DFT results

According to SOGGA, intermetallic Lu2NiZn (space group Fm-3m) has a bulk modulus of 90 GPa.
According to DFT (r2SCAN), In5AlSb6 (indium aluminum antimonide) (space group P-4m2) (remark: doubtful) has a c-axis component of the lattice thermal conductivity tensor at 300 K of 8.407 W/(m·K).
At the DFT (r2SCAN) level, CrVNb4C2N4 (space group Cm) (-1.5% equibiaxial strain in (100)) shows a cell length a of 5.895 Å, a unit cell dimension b of 5.503 Å, a unit-cell edge length c of 7.551 Å, a ρ_calc of 7.652 g/cc, a mean distance to the closest neighbouring atom of 2.134 Å and a shortest bond length from Cr to its first coordination sphere of 2.054 Å.
At the DFT (r2SCAN) level, intermetallic TiWMoIr (space group F-43m) shows a ρ_calc of 14.18 g/cc, a mean distance to the closest neighbouring atom of 2.704 Å, a cell length a of 6.245 Å and a mean distance between the tungsten site and the 8 closest atoms of 2.704 Å.
According to DFT (PBEsol), PbSnAu2Cu2O4 (space group C2) (remark: doubtful) has a harmonic mean of the directional hole effective masses of 0.688 mₑ.
According to M08-HX, cubic double perovskite strontium aluminum niobate has a computed energy band gap of 7.7 eV.
According to DFT (r2SCAN), MnFr2I2Cl4 (space group I4/mmm) ((001) plane strained biaxially by +1%, remaining dimensions unchanged) has a wavenumber of the lowest-lying optical phonon at the Brillouin zone centre (negative if imaginary) of 30.40 1/cm.
According to DFT (PBEsol), intermetallic TiRh5 (space group Cmmm) (uniaxial strain ε = +1% along [001]) has an atomic volume of 14 Å³ per atom.
At the HSE06+D3(BJ) level, Hf3Zr2S6Se4 (space group P3m1) (at 1 GPa) shows a computed lowest direct band-gap energy E_dir of 1.370 eV.
According to hybrid DFT (HSE06), InSr2O3F (space group P4/nmm) (same cell size and shape as Ba2InO3F) (remark: without LO-TO splitting) has an ω_max(Γ) of 570 1/cm.
According to TM, intermetallic Ca3ZnAl3Sn2 (space group P-62m) (remark: doubtful: it includes the strain energy of another functional's geometry) has an enthalpy of formation of -0.4 eV atom⁻¹.
According to rMS-RPBEl, Ti2Ni (space group I4/mmm) (+2.4% biaxial strain in the (001) plane) has a computed energy band gap of 0.0 eV.
At the DFT (PBEsol) level, Cd2ZnF6 (space group P-3m1) shows a second-order elastic constant C33 of 197.9 GPa, a second-order elastic constant C44 of 26.20 GPa, a Hill-averaged Poisson ratio of 0.399, an aggregate compressional wave velocity V_P of 4.676 km/s, a speed of sound (shear waves, polycrystal) of 1.920 km/s and an elastic Debye temperature θ_D of 286.9 K.
According to PET-OMat-S+D3(BJ) (machine-learned potential), MgZn2N2 (magnesium zinc nitride) (space group P-3m1) (+1% equibiaxial strain in (0001)) has an E_strain of 2.016 meV/atom and a half-trace of the in-plane stress tensor (compression negative) of 2.975 GPa.
According to hybrid DFT (HSE06), Cd3Zn3SeTe5 (space group P3m1) (at 1 GPa) has a computed energy band gap of 1.2 eV.
According to LDA (VWN), intermetallic SrPdAl3 (space group Fmm2) has a D(E) averaged from about 0.4 eV below to about 0.4 eV above E_F of 0.468 states/eV per atom.